Calculated properties

Within DFT-r2SCAN, RhAl (CsCl prototype), Σ5 (310)[001] symmetric tilt grain boundary, interstitial F (lowest-energy site, one solute atom per 0.84 nm²) is found to have a distance between the fluorine solute and its closest aluminum neighbor of 1.86 angstrom, an atoms-in-molecules (AIM) charge of the F solute atom of -1.07 e and a site volume of the F solute from Voronoi tessellation of 12.0 Å3.